Simulation summary

amorphous SiO2 with 4.1 OH per nm², reaction O-H* + O-Ta(NtBu)(NMe2)2* → (O)2Ta(NtBu)(NMe2)* + HNMe2 (later ligand exchange; following O-H* + Ta(NtBu)(NMe2)3 → O-Ta(NtBu)(NMe2)2* + HNMe2; the grafted Ta is bonded to one O of the surface), 1.45 nm² cell by r²SCAN+rVV10 (remark: one patch of a glass that a learned potential made; so low a frequency is only rough) → lower bound for the imaginary frequency ν‡ at the saddle point 54 cm-1
regular Si-Si bond with added H and F near the interface of SiO2 on Si(001) (model 2), 1.9 Å into the Si from interface 1 by DFT-r2SCAN (remark: one site in one model; this method missed its lab check) → Si–H separation at charge state 0 1.466 angstrom, ν̃_harm(Si-H), charge state 0 2347 cm-1, anharmonic Si–H stretch-mode frequency at charge state 0 2295 cm-1, harmonic ν(Si-D) at q = 0 1688 cm-1, anharmonic stretch wavenumber of the Si-D bond, charge 0 1662 cm-1
bare Mo(110), band of the bend of CH bonded to two C, Mo and Pt (mixed with the rock of CH3 bonded to C; bend of CH bonded to two C and three Mo; one mode per cell) at the reacting site after the step Pt(MeCp)Me3 → Pt(MeCp)Me2* + Me*, 1.1 nm² cell by DFT-PBEsol (remark: such values missed their lab check in r2SCAN+rVV10; other bonds also changed, which the equation doesn't show; the product may have lower forms) → harmonic frequency ω 994 cm-1
wurtzite zinc oxide, Ag-N pair (Ag$_\text{Zn}$–N$_\text{O}$), charge +2, spin 1, about Cs symmetry, nucleus: O with 1 N at 1.26 Å and 2 Zn at 2.11 Å, 1.26 Å from the atom with the most spin by DD-PBE0 on HSE06 geometries → isotropic ¹⁷O HFCC -22.6 MHz, ¹⁷O dipolar hyperfine coupling T (A∥ = a$_{iso}$ + 2T) 22.5 MHz, quadrupolar coupling constant χ of oxygen-17 -7.89 MHz, Voronoi spin population of the atom 0.481 electrons
hexagonal lanthana [P-3m1], Y-vacancy pair (Y$_\text{La}$–V$_\text{O}$), charge -1, spin 1/2, on the O site with 6 La at a mean 2.73 Å, about C1 symmetry, nucleus: La with 7 O at 2.35 to 2.83 Å, 3.84 Å from the atom with the most spin by PBEsol on HSE06 geometries (remark: this charge is never the stable one; the defect's images may have set the spin's place) → Voronoi spin population of the atom 0.067 electrons
hydroxylated monoclinic HfO2(-111), with 2.3 terminal OH and 2.3 bridging OH per nm², C atom (in C9H17N2Zr; bonded to 3 H and N; one of 4 alike) of the adsorbed product of the step O-H* + ZrCp(NMe2)3 → O-Zr(C5H5)(NMe2)2* + HNMe2, coverage 0.76 per nm² by PBEsol ΔSCF on r²SCAN+rVV10 geometries (remark: not checked against measurements; the product may have lower forms) → C 1s XPS peak shift on the binding-energy scale, referenced to the C site bonded to 3 H and N in the gas-phase ZrCp(NMe2)3 precursor -0.62 eV
reaction Al(C2H5)2(hfac)* → Al(C2H5)(hfac)* + C2H5* on Al/Cu-terminated η2-CuAl(001) (axes b < c < a), hfac: hexafluoroacetylacetonate by harmonic transition-state theory on rev-vdW-DF2 (remark: this method missed its lab check on barriers) → log10(k$_{1}$/s⁻¹), forward step, T = 200 °C 6.8, log10(k$_{1}$/s⁻¹), forward step, T = 300 °C 7.7, log10(k$_{1}$/s⁻¹), forward step, T = 400 °C 8.4, log10 of the backward rate constant in site⁻¹ s⁻¹ at 300 °C and unit coverages 0.6, log10 of the reactive sticking coefficient at 300 °C 0.0
lone Ti adatom on stepped Cu(111) at the B step (triangular microfacet) by transition-state theory on r²SCAN+rVV10 (remark: this method missed its lab check on barriers; only a scale, as the barrier is under 3 kT) → terrace hopping rate per path at 25 °C 8.4e+11 s⁻¹, terrace hopping rate per path at 100 °C 9.8e+11 s⁻¹, terrace hopping rate per path at 250 °C 1.2e+12 s⁻¹, terrace hopping rate per path at 400 °C 1.3e+12 s⁻¹